Relaxed structures from a DFT study of these cases:
- a Si dangling bond (backed by three N) with P in place of the Si near the interface of Si3N4 on the polar faces of Al0.25Ga0.75N
- a Si dangling bond (backed by three N) near the interface of Si3N4 on the polar faces of Al0.25Ga0.75N

They can include metastable forms and reference structures, such as a clean host or a free molecule. Learned potentials proposed many of the starting structures, and made any amorphous part.

A periodic cell (Al20Ga55H20N146PSi49, charge -2), relaxed in HSE06:
291
Lattice="11.4786 0 0 -0.4415 11.4701 0 -0.3003 -0.2072 23.7841" pbc="T T T"
H 7.414 10.227 0.015
N 10.204 1.187 0.454
N 0.082 6.624 0.575
N 9.189 4.406 0.696
N 4.324 11.057 0.74
N 3.855 2.709 0.794
N 0.769 3.515 0.824
N 6.101 5.024 0.817
N 2.145 8.889 0.845
N 10.584 9.666 0.844
N 7.005 1.983 0.86
N 5.261 8.034 0.926
N 1.651 0.404 0.967
N 3.122 5.796 0.987
N 8.316 7.353 0.954
N 7.491 10.405 1.008
Ga 8.766 2.481 1.214
Al 0.414 1.669 1.324
Ga 10.163 7.843 1.334
Al 9.268 10.956 1.307
Ga 6.552 0.253 1.367
Ga 3.391 0.886 1.383
Ga 5.688 3.185 1.389
Ga 2.599 4.07 1.429
Ga 10.975 4.862 1.389
Ga 1.813 7.044 1.385
Al 0.854 10.175 1.409
Ga 7.846 5.548 1.466
Al 4.784 6.263 1.464
Ga 7 8.627 1.55
Ga 3.92 9.331 1.482
N 9.24 10.93 3.236
N 6.537 0.186 3.347
N 0.366 1.747 3.256
N 8.81 2.507 3.251
N 10.978 4.836 3.31
N 10.111 7.829 3.302
N 0.873 10.061 3.325
N 3.509 0.946 3.355
N 5.664 3.314 3.364
N 2.586 4.04 3.392
N 7.838 5.534 3.391
N 4.837 6.323 3.388
N 1.747 7.104 3.384
N 3.908 9.312 3.416
N 6.959 8.602 3.46
Ga 1.701 0.439 3.879
Ga 10.11 1.234 3.929
Ga 7.008 1.998 3.887
Ga 0.816 3.508 3.947
Ga 9.217 4.271 3.946
Al 3.052 5.814 3.906
Ga 10.557 9.639 3.919
Ga 3.911 2.74 3.973
Al 6.095 5.042 3.974
Ga -0.022 6.596 3.987
Ga 8.341 7.331 3.979
Al 5.223 8.072 4.012
Al 2.152 8.846 3.991
Ga 7.462 10.43 3.955
Ga 4.358 11.138 4.012
N 3.003 5.829 5.842
N 1.7 0.45 5.87
N 10.104 1.215 5.887
N 6.992 1.945 5.882
N 3.896 2.737 5.921
N 0.781 3.532 5.908
N 9.259 4.288 5.9
N 6.109 5.031 5.861
N -0.026 6.547 5.94
N 8.34 7.351 5.917
N 5.195 8.12 5.893
N 2.17 8.842 5.895
N 10.541 9.64 5.875
N 7.427 10.446 5.913
N 4.372 11.12 5.972
Al 6.551 0.204 6.516
Ga 0.392 1.725 6.541
Ga 8.763 2.484 6.497
Ga 5.672 3.242 6.516
Ga 2.573 4.038 6.512
Al 10.989 4.788 6.513
Ga 7.877 5.545 6.488
Ga 4.775 6.308 6.507
Al 1.728 7.083 6.482
Ga 10.12 7.864 6.526
Ga 6.979 8.637 6.497
Al 3.898 9.358 6.514
Ga 0.836 10.139 6.534
Ga 9.215 10.905 6.532
Ga 3.455 0.952 6.55
N 6.534 0.205 8.421
N 8.755 2.488 8.441
N 10.994 4.778 8.406
N 7.824 5.542 8.422
N 1.727 7.085 8.373
N 6.941 8.618 8.44
N 3.919 9.321 8.403
N 3.421 0.99 8.515
N 0.416 1.689 8.512
N 5.626 3.272 8.477
N 2.609 3.996 8.474
N 4.823 6.304 8.467
N 10.107 7.9 8.466
N 0.843 10.18 8.507
N 9.209 10.9 8.483
Ga 9.199 4.299 9.011
Al 6.102 5.02 9.042
Ga -0.039 6.59 9.016
Ga 8.311 7.349 9.002
Al 5.217 8.079 9.02
Ga 10.087 1.22 9.095
Ga 6.974 1.988 9.079
Al 3.894 2.748 9.1
Ga 0.842 3.503 9.125
Ga 3.018 5.802 9.088
Ga 2.151 8.849 9.105
Ga 7.423 10.4 9.081
Ga 4.309 11.124 9.059
Al 1.714 0.441 9.158
Ga 10.558 9.684 9.188
N 9.191 4.305 10.928
N 6.117 4.988 10.932
N -0.023 6.627 10.935
N 8.335 7.372 10.903
N 5.197 8.073 10.902
N 10.061 1.278 11.032
N 7.025 1.973 11.042
N 3.891 2.758 10.999
N 2.953 5.828 11.032
N 7.42 10.403 11.041
N 4.257 11.037 10.995
N 1.672 0.438 11.072
N 0.81 3.483 11.116
N 2.168 8.8 11.07
N 10.548 9.745 11.202
Al 8.778 2.566 11.546
Ga 10.96 4.853 11.526
Ga 6.454 0.163 11.594
Al 0.343 1.694 11.639
Ga 5.658 3.219 11.636
Ga 7.853 5.61 11.565
Ga 4.773 6.26 11.555
Ga 10.091 7.885 11.591
Ga 6.971 8.581 11.552
Al 3.918 9.254 11.602
Ga 3.458 0.953 11.702
Al 1.658 7.063 11.673
Ga 2.587 4.047 11.797
Ga 9.119 11.018 11.767
Ga 0.931 10.109 11.879
H 0.237 1.497 13.216
H 3.629 1.09 13.274
N 8.937 2.93 13.332
N 6.09 0.042 13.422
N 10.788 5.183 13.447
N 4.979 6.091 13.446
N 6.957 8.244 13.421
N 8.066 5.754 13.465
N 1.369 7.16 13.532
N 9.976 7.793 13.47
N 4.039 8.684 13.541
N 5.544 3.136 13.73
N 2.899 4.276 13.676
N 9.02 -0.001 13.794
N 1.546 9.84 13.819
H -0.035 4.52 13.889
Si 9.137 4.548 13.904
H 4.249 9.609 13.946
H 6.508 3.408 13.95
Si 8.38 7.398 13.993
Si 5.471 7.599 14.04
Si -0.233 6.831 14.119
Si 4.506 4.648 14.225
Si 2.357 8.349 14.312
H 0.407 2.66 14.352
H 9.315 10.992 14.363
Si 5.616 1.356 14.484
Si 6.954 11.197 14.486
Si 8.84 1.747 14.558
N 0.511 3.402 15.048
N 7.269 1.395 15.141
Si 0.899 10.627 15.131
Si 2.138 3.905 15.167
N 1.539 0.829 15.401
N 9.159 4.285 15.546
N 10.678 10.684 15.545
N 3.361 2.764 15.73
N 5.678 7.649 15.742
N 8.462 7.885 15.668
N 6.563 10.159 15.748
N 4.654 0.475 15.764
N 10.089 1.839 15.75
N 4.66 4.854 15.938
N -0.403 6.804 15.858
N 2.778 8.049 15.983
Si -0.094 0.844 16.14
Si 10.55 3.471 16.058
Si 3.034 1.204 16.183
H 8.572 4.809 16.22
N 1.879 5.236 16.309
Si 7.034 8.583 16.288
Si 9.787 7.615 16.738
Si 4.352 7.919 16.73
N 1.282 10.054 16.765
Si 5.265 10.847 16.771
Si 4.553 3.362 16.862
H 6.469 2.113 16.966
Si 0.401 5.752 17.049
Si 3.396 5.394 17.062
Si -0.374 10.252 17.18
N 4.226 9.562 17.338
Si 2.498 9.161 17.445
N 10.958 4.224 17.505
N 5.686 2.345 17.578
N 2.634 1.399 17.83
N 10.293 8.954 17.788
N -0.166 0.396 17.863
N 9.296 6.51 17.918
N 3.99 6.716 17.923
N 6.838 0.049 17.999
P 7.734 5.755 17.955
N 7.148 8.751 17.991
N 3.539 4.039 18.084
H 2.104 0.659 18.262
N 0.458 6.759 18.474
Si 7.369 10.314 18.738
Si 2.764 2.769 18.868
Si 9.914 3.952 18.948
Si 5.961 1.201 19.011
N 9.51 2.276 19.051
N 8.284 4.679 19.233
N 2.085 8.838 19.163
Si 10.308 0.759 19.271
Si 10.377 6.519 19.255
N 8.976 10.716 19.338
H 8.537 2.271 19.404
Si 6.622 7.901 19.514
Si 10.093 9.338 19.494
Si 4.234 6.293 19.643
N 4.954 -0.164 19.759
N 1.34 3.06 19.828
Si 1.518 7.28 19.765
N 3.918 2.357 20.037
N 10.857 4.998 19.969
N 4.921 7.896 20.032
N 5.435 4.992 20.092
N 2.497 5.886 20.077
N 6.543 2.203 20.239
N 9.785 7.832 20.189
N 6.702 9.652 20.174
N 2.184 0.338 20.355
Si 1.09 4.683 20.437
Si 7.158 5.258 20.428
N -0.009 9.913 20.418
Si 1.752 10.07 20.418
Si 3.84 0.755 20.612
Si 5.266 3.26 20.591
Si 4.845 9.657 20.603
N 7.364 6.929 20.749
Si 1.158 1.615 20.891
H -0.368 10.722 20.937
N 11.007 0.975 20.99
N 0.669 7.398 21.413
H 0.129 8.262 21.376
Si 8.742 7.548 21.524
N 3.15 9.813 21.519
H 7.612 1.048 21.555
Si 7.3 10.178 21.745
N 8.346 0.402 21.913
N 7.351 4.535 22.074
N 0.787 4.848 22.175
N 5.559 10.118 22.226
N 4.08 0.892 22.313
Si 9.794 1.298 22.332
N 4.702 3.538 22.27
N 9.594 6.116 22.317
N 8.413 9.019 22.31
N 1.701 2.31 22.387
N 10.109 3.075 22.395
H 5.298 6.129 22.504
Si -0.133 6.26 22.511
Si 8.967 4.473 22.705
Si 4.066 10.778 22.747
Si 3.501 2.403 22.831
Si 5.757 4.764 22.837
Si 0.391 3.359 22.874
H 1.916 8.669 23.608
H 10.151 9.444 23.607
H 7.942 7.243 23.728
H 4.994 7.872 23.69
